DFT results

## 4H-silicon carbide, Os_Si defect, 4H polytype, charge +1, spin 1/2, on the quasi-cubic site of Si, about Cs symmetry, nucleus: Si with 4 C at 1.88 to 1.90 Å, 3.15 Å from the atom with the most spin
HSE results
remark: the isotropic part lacks core polarization
isotropic ²⁹Si hyperfine parameter A_iso: 3.06 MHz
²⁹Si dipolar hyperfine coupling T (A∥ = a_iso + 2T): -0.36 MHz